compound; space group; case; functional; remark; result
Zn2SrBaO2S2; Amm2, #38; (010) face, t_film = 9.6 Å; HSEsol; -; theoretical smallest direct gap 3.125 eV
WTaO4; Cmmm, #65; (100) face, t_film = 10.5 Å; DFT-LDA; doubtful; density of states within about 0.2 eV of the Fermi level 0.457 states/eV per atom
AlInSb2; R3m, #160; Pb_Al, 1/7 substitution; HSE06 hybrid DFT; -; "net spin moment of the cell 1 μB; largest spin moment on one atom 0.073 μB"
NbTa2K3O9; P4/mmm, #123; neutral F_i, relative to the pure elements, supercell of 30 atoms; DFT (PBE); doubtful: it includes the strain energy of another functional's geometry; formation energy 0.7 eV
BiAs; R3m, #160; (11-20) face, t_film = 8.4 Å; DFT (PBE); doubtful: it includes the strain energy of another functional's geometry; surface energy 0.3 J/m²
C14 ScMn2; P63/mmc; (10-10) surface, 12.6 Å film; DFT (PBEsol); doubtful; work function 3.3 eV
Ag3SbSe3; R3c; -; HSE06 hybrid DFT; -; theoretical band gap 1.3 eV
Si2GeN4; P21/m; C substituting for N (site 2 of 4), 1 in 16; revPBE+D3(BJ); doubtful: it includes the strain energy of another functional's geometry; substitution energy 3.4 eV
AlGaO3; R32, #155; neutral V_Al, cell size N_atoms = 40; DFT (PBEsol); -; "net spin moment of the cell 3 μB; largest spin moment on one atom 0.328 μB"
NbN; -; (10-10)-oriented film, t ≈ 10 Å, outermost Nb atoms replaced with Hf; DFT (PBEsol); -; density of states within about 0.2 eV of the Fermi level 0.345 states/eV per atom
HfCdAs2O8; I-4m2, #119; (100) face, t_film = 6.9 Å; DFT (PBEsol); -; electron affinity 4.9 eV
GeSSe; -; As_Se in a sheet, 1/12 substitution; SevenNet-l3i5 (machine-learned potential); -; substitution energy 0.7 eV
In2GaN3; C2/m; neutral In vacancy, under +2.25% of biaxial strain in the (10-10) plane ({211} on the underlying cubic axes), 24-atom cell, from the pure elements; DFT-LDA; doubtful: the cells may differ in a second way, such as a distortion that only some of them made, so their differences needn't come from the stated change; formation energy 3.3 eV
In3Al3AsSb5; Pmm2; neutral Sb-on-In antisite (site 3 of 3), 24-atom cell, from the pure elements; DFT (PBEsol); -; formation energy 1.5 eV
MoSSe; P-6m2; neutral Se vacancy, 24-atom cell, from the pure elements; optB86b-vdW; doubtful: it includes the strain energy of another functional's geometry; formation energy 2.8 eV
2H-WSe2; -; neutral V_Se, tungsten-rich, 24 atoms/cell; PET-OMat-S+D3(BJ) (machine-learned potential); -; formation energy 2.6 eV